formula, space group, system, observed, method, WF [eV]
Co1 Cu5 (001), P2/m, 12.4 Å film, -, GGA-PBEsol, 4.96
yttrium hexaboride (111), Pm-3m, 7.0 Å film, YB6 (Pm-3m): work function 2.2 eV, DFT-LDA, 5.07
Si3C2Ge, I-4m2, "(100) surface, 9.8 Å film", -, GGA-PBEsol, 4.43
Pt1 Si4 (101), P4/nbm, 5.4 Å film, -, GGA-PBEsol, 4.87
PdNiSi2, Pmc21, "(010) surface, 5.8 Å film", -, GGA-PBEsol, 4.34
rock-salt titanium nitride (110), Fm-3m, 7.5 Å film, TiN (Fm-3m): work function 4.7 eV, GGA-PBEsol, 3.12
C1 N2 Ti3 (10-10), P-3m1, 5.2 Å film, -, GGA-PBE, 3.82
ordered Hf0.5Ti0.5Si (010), Pmc21, 15.3 Å film, -, GGA-PBEsol, 3.98
Hf1 Ti2, -, "thin (100)-oriented layer, about 7 Å thick ({111} on the underlying cubic axes), with Nb for the outermost Ti", -, GGA-PBEsol, 4.62
PtNiGeSi, P21/m, "(010) surface, 7.1 Å film", -, r2SCAN meta-GGA, 4.83
titanium disilicide, -, "thin (001)-oriented layer, about 7 Å thick, with Ta for the outermost Si", -, GGA-PBEsol, 4.70
Cu5 Ni1 (010), C2/m, 11.3 Å film, -, GGA-PBEsol, 4.61
orthorhombic nickel germanide (100), Pnma, 10.5 Å film, -, r2SCAN meta-GGA, 4.74
Ni1 Pt1 V1 (010), Imm2, 5.5 Å film, -, r2SCAN+SOC, 4.53
TiSnSe4, P2/m, "sheet, 1 layer", -, DFT-LDA, 5.77
rock-salt ZrN, Fm-3m, "(001) surface, 9.2 Å film", ZrN (Fm-3m): work function 3.9 eV, GGA-PBEsol, 2.04